Zn₃Ga₂Ge₃N₈ (P4̄, no. 81), neutral Ga vacancy (V_Ga) (site 1 of 2), periodic cell with 32 atoms | TM | total magnetization of the cell 3 Bohr magnetons | maximum spin magnetic moment on a single atom 0.449 Bohr magnetons
MgBi2O6 (P42/mnm), Cr substituting for Mg, 1 in 4 | SCAN (remark: doubtful: the moment doesn't fit the electron count, so bands are partly filled on this k-mesh) | total magnetization of the cell 3.07 Bohr magnetons | maximum spin magnetic moment on a single atom 2.763 Bohr magnetons
ReSTe (F4̄3m, no. 216), substitutional Ge on the Re site (Ge_Re), 1 of 16 replaced | SCAN (remark: doubtful: the moment doesn't fit the electron count, so bands are partly filled on this k-mesh) | total magnetization of the cell 1.75 Bohr magnetons | maximum spin magnetic moment on a single atom 0.530 Bohr magnetons
Sr₃Ga₃Ge₂TaO₁₄ (P321, no. 150), substitutional Pb on the Ga site (Pb_Ga), 1 of 6 replaced | r²SCAN | total magnetization of the cell 1 Bohr magnetons | maximum spin magnetic moment on a single atom 0.176 Bohr magnetons
thortveitite-type Sc2Ge2O7 (C2/m), Pb substituting for Sc, 1 in 6 | SOGGA11 | total magnetization of the cell 1 Bohr magnetons | maximum spin magnetic moment on a single atom 0.293 Bohr magnetons
tetragonal strontium titanate (I4/mcm, no. 140), substitutional Ca on the Ti site (Ca_Ti), 1 of 8 replaced | r2SCAN+rVV10 (remark: doubtful: the moment doesn't fit the electron count, so bands are partly filled on this k-mesh) | total magnetization of the cell 1.814 Bohr magnetons | maximum spin magnetic moment on a single atom 0.164 Bohr magnetons
NaCaClBr2 (Cmcm), Te substituting for Br, 1 in 12 | HLE17 | total magnetization of the cell 0.999 Bohr magnetons | maximum spin magnetic moment on a single atom 0.492 Bohr magnetons
YSc5InN7 (Cm), C substituting for N (site 3 of 7), 1 in 28 | Hartree-Fock (remark: doubtful: a missing or small moment may come from starting with too little spin, or none) | total magnetization of the cell 0.000 Bohr magnetons | maximum spin magnetic moment on a single atom 0.000 Bohr magnetons
Ca4BiTe2Br (I4/mmm), Sb substituting for Te, 1 in 10 | r2SCAN+D4 (remark: doubtful) | total magnetization of the cell 0.246 Bohr magnetons | maximum spin magnetic moment on a single atom 0.044 Bohr magnetons
PbGe₂Br₆, neutral Br vacancy (V_Br) (next to 2 Ge and 1 Pb) in a sheet, periodic cell with 27 atoms | HSE06 (remark: doubtful) | total magnetization of the cell 1 Bohr magnetons
CsRbSn₂O₃ (R3̄m, no. 166), substitutional N on the O site (N_O), 1 of 12 replaced | r2SCAN+D3(BJ) | total magnetization of the cell 0.926 Bohr magnetons | maximum spin magnetic moment on a single atom 0.399 Bohr magnetons
MnBiVO₅ (P1, no. 1), substitutional Ag on the Mn site (Ag_Mn), 1 of 4 replaced | PBEsol | total magnetization of the cell 4 Bohr magnetons | maximum spin magnetic moment on a single atom 3.974 Bohr magnetons
TlAlI4 (P21/c), Se substituting for I (site 1 of 4), 1 in 16 | LDA | total magnetization of the cell 1 Bohr magnetons | maximum spin magnetic moment on a single atom 0.583 Bohr magnetons
Hg₂Zn₂Se₃Te (P4̄m2, no. 115), neutral F at an interstitial site (Fᵢ), periodic cell with 32 atoms | HSE06 (remark: doubtful) | total magnetization of the cell 1 Bohr magnetons
MgCoCrS₄ (Imma, no. 74), substitutional Al on the Cr site (Al_Cr), 1 of 4 replaced | r²SCAN | total magnetization of the cell 9 Bohr magnetons | maximum spin magnetic moment on a single atom 2.855 Bohr magnetons
scheelite calcium tungstate, substitutional Rh on the W site (Rh_W), 25% Rh doping | r²SCAN | total magnetization of the cell 1 Bohr magnetons | maximum spin magnetic moment on a single atom 0.377 Bohr magnetons
BiTaO4 (P-1), Gd substituting for Ta (site 1 of 2), 1 in 4 | PBEsol | total magnetization of the cell 7 Bohr magnetons | maximum spin magnetic moment on a single atom 6.811 Bohr magnetons
W₃MoCrN₅ (P3m1, no. 156), substitutional Bi on the Mo site (Bi_Mo), 1 of 4 replaced | HSE06 | total magnetization of the cell 8.922 Bohr magnetons | maximum spin magnetic moment on a single atom 2.517 Bohr magnetons
NaLaS₂O₈ (P1̄, no. 2), substitutional Eu on the La site (Eu_La), 1 of 4 replaced | r²SCAN | total magnetization of the cell 6 Bohr magnetons | maximum spin magnetic moment on a single atom 6.122 Bohr magnetons
Mn2CoAl (F-43m), Pt substituting for Al, 1 in 8 | LDA (remark: doubtful) | total magnetization of the cell 52.99 Bohr magnetons
K₃WO₃F₃ (R3, no. 146), substitutional Cl on the O site (Cl_O), 1 of 9 replaced | r²SCAN | total magnetization of the cell 1 Bohr magnetons
wurtzite magnesium telluride, substitutional Y on the Mg site (Y_Mg), 1 of 24 replaced | r2SCAN+D3(BJ) | total magnetization of the cell 1 Bohr magnetons | maximum spin magnetic moment on a single atom 0.411 Bohr magnetons
NiCdF6 (R-3), neutral Cd-on-Ni antisite, 32-atom cell | LDA (remark: doubtful: the cell isn't fully relaxed) | total magnetization of the cell 1.956 Bohr magnetons | maximum spin magnetic moment on a single atom 0.261 Bohr magnetons
LaPO4 (P6222), neutral Cu interstitial, 36-atom cell | PBEsol | total magnetization of the cell 1 Bohr magnetons | maximum spin magnetic moment on a single atom 0.142 Bohr magnetons
CaV₂O₅ (Pmmn, no. 59), substitutional N on the O site (N_O) (next to 1 V), 1 of 20 replaced | r2SCAN+rVV10 (remark: not the ground state) | total magnetization of the cell 7 Bohr magnetons | maximum spin magnetic moment on a single atom 0.777 Bohr magnetons
In₂PbBr₆ (R3, no. 146), substitutional Zn on the In site (Zn_In) (site 1 of 2), 1 of 8 replaced | LDA | total magnetization of the cell 1 Bohr magnetons | maximum spin magnetic moment on a single atom 0.127 Bohr magnetons
trirutile Ta₂VO₆, substitutional Ag on the Ta site (Ag_Ta), 1 of 8 replaced | mBEEF (remark: not the ground state) | total magnetization of the cell 8 Bohr magnetons | maximum spin magnetic moment on a single atom 1.953 Bohr magnetons
Mn₃WO₆ (R3̄, no. 148), neutral Mn self-interstitial (Mnᵢ), periodic cell with 40 atoms | BEEF-vdW (remark: not the ground state) | total magnetization of the cell 63 Bohr magnetons | maximum spin magnetic moment on a single atom 4.465 Bohr magnetons
Rb₃PtH₅ (P4/mbm, no. 127), substitutional Au on the Pt site (Au_Pt), 1 of 4 replaced | LDA (remark: doubtful: the moment doesn't fit the electron count, so bands are partly filled on this k-mesh) | total magnetization of the cell 0.875 Bohr magnetons | maximum spin magnetic moment on a single atom 0.052 Bohr magnetons
Ag₃CuF₈ (R3̄m, no. 166), neutral F vacancy (V_F) (2-fold site), periodic cell with 24 atoms | r2SCAN+rVV10 | total magnetization of the cell 0.926 Bohr magnetons | maximum spin magnetic moment on a single atom 1.074 Bohr magnetons
LaBiO₃ (P2₁/c, no. 14), neutral Bi vacancy (V_Bi), periodic cell with 40 atoms | PBEsol | total magnetization of the cell 1 Bohr magnetons | maximum spin magnetic moment on a single atom 0.189 Bohr magnetons
MgCu₂F₈ (I422, no. 97), substitutional Zn on the Cu site (Zn_Cu), 1 of 8 replaced | r²SCAN | total magnetization of the cell 1 Bohr magnetons | maximum spin magnetic moment on a single atom 0.275 Bohr magnetons